Simulation summary

Sb2AsSe2 (C2/m) / r2SCAN / enthalpy of formation: -0.19 eV per atom
CuPd3Mg4 (R-3m) / r2SCAN / enthalpy of formation: -0.55 eV per atom
RbKS2 (P-62m) / r²SCAN+rVV10 / enthalpy of formation: -1.11 eV per atom
Ti2ZrS (Cmc2_1) / r2SCAN / enthalpy of formation: -0.82 eV per atom
Cd3Te2Se (P3m1) / r²SCAN+rVV10 / enthalpy of formation: -0.57 eV per atom
Mn2AlCr3Se8 (R-3m) / r²SCAN+rVV10 / enthalpy of formation: -0.91 eV per atom
BaBi2Mo4O16 (C2/c) / r²SCAN+rVV10 / enthalpy of formation: -2.18 eV per atom
Ni3Sc2Si4 (Cmce) / r2SCAN / enthalpy of formation: -0.77 eV per atom
VAg6F12 (P-1) / r²SCANh / enthalpy of formation: -1.79 eV per atom
Al2NiTm (Cmcm) / r2SCAN / enthalpy of formation: -0.70 eV per atom
Zn5SeS4 (P3m1) / r²SCAN+rVV10 / enthalpy of formation: -0.93 eV per atom
Ga2GeTe (I-42d) / r²SCAN+rVV10 / enthalpy of formation: -0.23 eV per atom
matlockite-type BaBrF / r2SCAN / enthalpy of formation: -3.44 eV per atom
CdHgSeS (R3m) / r²SCAN+rVV10 / enthalpy of formation: -0.48 eV per atom
MoCaO3 (Pnma) / r²SCANh / enthalpy of formation: -2.62 eV per atom [measured: formation enthalpy -2.57 eV/atom (298 K)]
Hg3AsBr3 (P-3m1) / r²SCAN+rVV10 / enthalpy of formation: -0.40 eV per atom
Ru5TiSi4 (R-3m) / r2SCAN / enthalpy of formation: -0.77 eV per atom
SnTi3O8 (P2) / r²SCAN+U+rVV10 / enthalpy of formation: -2.96 eV per atom
SnIn4Se8 (R3m) / r²SCAN+rVV10 / enthalpy of formation: -0.61 eV per atom
Ni2YP2 (I4/mmm) / r2SCAN / enthalpy of formation: -1.09 eV per atom
gamma-GeTe (Pnma), no spin / r²SCAN+rVV10 / enthalpy of formation: -0.02 eV per atom [measured: GeTe (R3m): formation enthalpy -0.16912 eV/atom (298 K)]
MgAg2SiSe3S (P1) / r2SCAN / enthalpy of formation: -0.66 eV per atom
SeS7 (C2/c) / r²SCAN+rVV10 / enthalpy of formation: 0.01 eV per atom
MnHfGe (P-62m) / r2SCAN / enthalpy of formation: -0.63 eV per atom